Calculated properties

## (11-20)-oriented 4H-SiC with hydrogen surface termination outside the reaction site, band of the bend of SiH bonded to three C (6 modes per cell) beside the reacting site before the step SiH4(g) → SiH3* + H* (at two bonded surface atoms (bare Si and bare C)), cell area 1.1 nm²
PBEsol results
remark: not checked against measurements; less sure, as it couples to atoms that were held
infrared intensity (per cell, field normal to the surface): 13 km/mol

## As-vacancy defect near the Al<sub>2</sub>O<sub>3</sub>–In<sub>0.5</sub>Ga<sub>0.5</sub>As(001) (cation-terminated) interface, In<sub>0.5</sub>Ga<sub>0.5</sub>As side of interface 1 (upper cation-terminated (001) face, against Al<sub>2</sub>O<sub>3</sub>), 7.9 Å deep, coordinated by 2 Ga + 2 In
HSE06 results
remark: one site in one model
net spin moment (charge state -2): 1 μB
shortest distance across the vacancy, Ga-In (charge state -2): 2.74 Å
largest Hirshfeld spin of one atom, on Ga (charge state -2): 0.19 μB

## RhSi (Pnma), Ca on Si's site
r2SCAN results
remark: not checked against measurements
solution energy (against bulk Ca and bulk Si): 2.66 eV

## In-Ga-Zn oxide (amorphous, 1:3:6 metal atomic ratio), O atom (neighbours Zn at 1.90 Å (which has 4 O), Zn at 1.97 Å (4 O), In at 2.11 Å (6 O)), pristine, quenched model 8, 1 eV broadening, energies calibrated against the measured ZnO peak
r2SCAN with a full core hole results
remark: not checked against measurements; a learned potential made the glass
peak cross-section of the O K-edge absorption (the only peak): 1.02 Mb

## gas-phase dissociation ZrCl3(hfac)⁻ → ZrCl3⁻ + hfac, hfac: hexafluoroacetylacetonato
ωB97M-V//ωB97X-D3(BJ) results
remark: not checked against measurements; a ground state's spin is unsure
dissociation energy at 0 K: 6.72 eV

## Mo at the Σ9 symmetric tilt GB in fcc Ir with boundary plane (221) and tilt axis [1-10], solute in place of Ir, solute density per area 4.51 nm⁻²
r2SCAN + Landauer transport results
remark: this method missed its lab check on pure metals' clean boundaries; may not be converged
specific resistance added to the clean boundary's: 0.231 fΩ m²
specific resistance: 0.865 fΩ m²
mean electron reflection probability: 62.8 %
Landauer conductance per area: 0.7266 ×10¹⁵ S/m²

## GaN, cadmium-lithium pair (Cd<sub>Ga</sub>–Li<sub>i</sub>), charge 0, atom: N with 3 Ga at 1.93 to 1.95 Å, 1 Li at 1.95 Å and 1 Cd at 2.25 Å, 1.9 Å from the defect
r2SCAN ΔSCF results
remark: such values missed their lab check
core-level N 1s binding-energy shift (relative to the perfect crystal): -0.36 eV
initial-state part of the N 1s shift (relative to the perfect crystal): -0.31 eV
final-state (screening) part of the N 1s shift (relative to the perfect crystal): -0.05 eV

## gaseous Ru(NMe2)2, name: bis(dimethylamido)ruthenium
G0W0@ωB97X-D3(BJ)//ωB97X-D3(BJ) results
remark: not checked against measurements
binding energy of occupied level 13 (counted from the highest, with levels of like energy grouped): 13.6 eV
binding energy of occupied level 14 (counted from the highest, with levels of like energy grouped): 14.9 eV
binding energy of occupied level 15 (counted from the highest, with levels of like energy grouped): 15.2 eV
binding energy of occupied level 16 (counted from the highest, with levels of like energy grouped): 15.5 eV
binding energy of occupied level 17 (counted from the highest, with levels of like energy grouped): 19.7 eV
binding energy of occupied level 18 (counted from the highest, with levels of like energy grouped): 22.6 eV

## In-Ga-Zn oxide (amorphous, 3:1:1 metal atomic ratio), O atom (bonded to 3 In; 3.94 Å from the defect) at interstitial H (charge +1; as a hydroxyl; nearest metals In at 2.4 Å, Zn at 2.5 Å, Zn at 2.6 Å, In at 2.6 Å and In at 2.6 Å)
r2SCAN results
remark: not checked against measurements; a learned potential made the glass; without the cell's charged background, about 0.2 eV higher per unit of positive charge; with the core hole its sign may differ
initial-state O 1s binding-energy shift (relative to its element's mean in the defect-free film): -0.28 eV
initial-state O 1s binding-energy shift (relative to the same atom without the defect): 0.06 eV

## amorphous InGaZnO<sub>4</sub> quenched at 270 K/ps, O atom (neighbours In at 2.05 Å (which has 5 O), In at 2.08 Å (6 O), In at 2.12 Å (6 O); 3.73 Å from the defect) at an O vacancy (charge 0; the missing O was bonded to 2 In and 1 Ga; nearest metals Ga at 1.1 Å, In at 2.0 Å, In at 3.0 Å, Zn at 3.2 Å and In at 3.6 Å), spectrum broadened by 1 eV, photon energies calibrated using the experimental ZnO peak
r2SCAN with a full core hole results
remark: such values missed their lab check; a learned potential made the glass; includes a lasting rearrangement of the glass
peak energy of the O K-edge absorption (5th of 5 peaks): 545.5 eV

## baddeleyite-type HfO<sub>2</sub>, tungsten-vacancy pair (WHf–VO), charge -2, spin 1, on the O site with 3 Hf at a mean 2.08 Å, about C1 symmetry, nucleus: Hf with 7 O at 2.05 to 2.26 Å, 3.73 Å from the atom with the most spin
HSE06 results
remark: hardly checked against measurements for such a metal; the ground state is unsure; the isotropic part lacks core polarization
isotropic ¹⁷⁷Hf hyperfine coupling a: 5.44 MHz
axial ¹⁷⁷Hf hyperfine coupling b (A∥ = a + 2b): 0.28 MHz

## the gas-phase dissociative ionization e⁻ + SiCl3(iPr-amd) → SiCl2(iPr-amd) + Cl⁺ + 2 e⁻, iPr-amd: N,N'-diisopropylacetamidinato
r2SCAN-D4//ωB97X-D3(BJ) results
remark: not checked against measurements
thermochemical threshold energy at 0 K: 17.38 eV